## Mo1 Re1 S2 Se2 in Pm, monoclinic
PBE+D3(BJ) results
average DOS within approximately ±0.4 eV of the Fermi level: 0.390 states/eV per atom

## MgCo6P4 in P-6m2, +1% uniaxial strain along [0001]
LAK results
average DOS within approximately ±0.4 eV of the Fermi level: 0.567 states/eV per atom
total energy per atom referenced to zero strain: 0.778 meV atom⁻¹
applied uniaxial stress (σ > 0 for tension): 2.180 GPa

## Co1 Ni1 Si4 in P4/nmm, tetragonal, +1.8% shear strain between [001] and [100]
DFT-PBE results
average DOS within approximately ±0.4 eV of the Fermi level: 0.225 states/eV per atom
total energy per atom referenced to zero strain: 1.403 meV atom⁻¹
shear stress: 1.814 GPa

## Bi5 Ga6 Sb1 in Cm, monoclinic
rev-vdW-DF2 results
remark: doubtful
average DOS within approximately ±0.4 eV of the Fermi level: 0.104 states/eV per atom

## Mo1 S2 Se2 Ti1 in P3m1, trigonal
optB88-vdW results
average DOS within approximately ±0.4 eV of the Fermi level: 0.245 states/eV per atom

## In3Cu5O4 in C2/m
DFT-PBEsol results
average DOS within approximately ±0.4 eV of the Fermi level: 0.211 states/eV per atom

## Ge1 Ni2 Pt1 Si2 in Pmm2, orthorhombic, at 8 GPa
DFT-r2SCAN results
average DOS within approximately ±0.4 eV of the Fermi level: 0.240 states/eV per atom

## Mo1 Si8 Ti1 Zr2 in Amm2, orthorhombic, +3.6% shear strain between [100] and [001]
DFT-PBEsol results
average DOS within approximately ±0.4 eV of the Fermi level: 0.452 states/eV per atom
total energy per atom referenced to zero strain: 6.178 meV atom⁻¹
shear stress: 3.683 GPa

## Al3 C5 Hf3 in P6$_{3}$/mmc, hexagonal, +2% biaxial strain in the (0001) plane, other dimensions held
DFT-PBEsol results
average DOS within approximately ±0.4 eV of the Fermi level: 0.087 states/eV per atom
total energy per atom referenced to zero strain: 15.88 meV atom⁻¹
mean in-plane stress (negative in compression): 10.37 GPa

## nickel indium sulfide in Fd$\bar{3}$m, cubic
DFT-PBEsol results
average DOS within approximately ±0.4 eV of the Fermi level: 0.663 states/eV per atom
spin polarization near the Fermi level: -26.07 %
maximum local spin moment: 0.724 Bohr magnetons

## Al5 Cu1 in P$\bar{3}$m1, trigonal
DFT-PBE results
average DOS within approximately ±0.4 eV of the Fermi level: 0.370 states/eV per atom

## Hf1 O8 Ru1 Ti2 in Pm, monoclinic
DFT-PBEsol results
average DOS within approximately ±0.4 eV of the Fermi level: 0.341 states/eV per atom
spin polarization near the Fermi level: -14.15 %
maximum local spin moment: 0.261 Bohr magnetons

## Co1 Mn2 Ni1 in Pmmm, orthorhombic
DFT-PBEsol results
average DOS within approximately ±0.4 eV of the Fermi level: 1.315 states/eV per atom
maximum local spin moment: 2.445 Bohr magnetons

## ordered TiSi$_{0.875}$Ge$_{0.125}$ in P2/m, monoclinic, +2.4% uniaxial strain along [100], other dimensions held
vdW-DF-C09 results
average DOS within approximately ±0.4 eV of the Fermi level: 0.633 states/eV per atom

## Al6 Ni2 Pt1 Rh3 in P4mm, tetragonal, -0.75% biaxial strain in the (001) plane
r²SCAN+rVV10 results
average DOS within approximately ±0.4 eV of the Fermi level: 0.358 states/eV per atom
total energy per atom referenced to zero strain: 0.660 meV atom⁻¹
mean in-plane stress (negative in compression): -0.956 GPa

## Au2WS4 in Ima2
DFT (LDA) results
average DOS within approximately ±0.4 eV of the Fermi level: 0.465 states/eV per atom